SOGGA gives a neutral Pt vacancy in Pt3Cu5 [R-3m] (32-atom cell, Cu-rich) (remark: doubtful: it includes the strain energy of another functional's geometry) a formation energy of 2.06 eV. GGA-PBEsol predicts that a neutral Sn vacancy in rhombohedral CaSnN2 (calcium tin nitride) [R-3m] (28-atom cell, from the pure elements) has a formation energy of 7.43 eV. SCAN+rVV10 predicts that a neutral Ba vacancy in rhombohedral Pd6Ba2SiAs [R-3m] (30-atom cell, from the pure elements) (remark: doubtful: it includes the strain energy of another functional's geometry) has a formation energy of 3.92 eV. PET-MAD-S 1.6 (machine-learned potential) gives a neutral Pd vacancy in monoclinic Ca-Pd-Au compound CaPdAu [C2/m] (36-atom cell, from the pure elements) a formation energy of 1.74 eV. SevenNet-0 (machine-learned potential) predicts that a neutral Cs vacancy in Cs2AuBi [Cmcm] (32-atom cell, from the pure elements) has a formation energy of 0.69 eV. HSE06 hybrid DFT predicts that a neutral V-on-Ru antisite in TaVMoRu [P4mm] (32-atom cell, from the pure elements) (remark: doubtful: it includes the strain energy of another functional's geometry) has a formation energy of 1.02 eV. r2SCAN meta-GGA gives a neutral S interstitial in SrLaAsS [R3m] (28-atom cell, from the pure elements) a formation energy of 0.52 eV. r2SCAN+SOC predicts that neutral H in an interstitial position in hexagonal Sr-Pd-Ga compound SrPd2Ga [P6_3/mmc] (32-atom cell, from the pure elements) has a formation energy of -0.49 eV. r2SCAN meta-GGA gives a neutral Se vacancy (site 1 of 2) in Cd2SSe [I212121] (32-atom cell, from the pure elements) a formation energy of 3.03 eV. HSE06 hybrid DFT predicts that a neutral Nb vacancy in trigonal VTa4NbC6 (vanadium tantalum niobium carbide) [P3m1] (48-atom cell, from the pure elements) (remark: doubtful: it includes the strain energy of another functional's geometry) has a formation energy of 4.60 eV. SevenNet-0 (machine-learned potential) gives a neutral Sb vacancy (site 6 of 6) in monoclinic Ga5AlSb6 (gallium aluminum antimonide) [Pm] (24-atom cell, from the pure elements) a formation energy of 2.06 eV. HSE06 hybrid DFT predicts that a neutral Ga-on-Ti antisite in tetragonal Ga2Cu2Ni2TiHf [P-4m2] (32-atom cell, from the pure elements) (remark: doubtful: it includes the strain energy of another functional's geometry) has a formation energy of 1.43 eV.